Computed values

Within r²SCAN+rVV10//rev-vdW-DF2, O3* dissociation to O2* + O* on O/Ru(0001) with an initial coverage of 9.8 O atoms/nm² (surface cell area 1.02 nm²) (remark: not checked against measurements; an adsorbed state may be short-lived; it may split as it lands) is found to have a reaction energy (each species adsorbed separately) of -2.31 eV.